DFT results

r2SCAN+rVV10, without spin-orbit coupling, over all directions run on ordered Mg0.25Cd0.25Zn0.5S [No. 82] finished: electron effective mass m* = 0.22 m0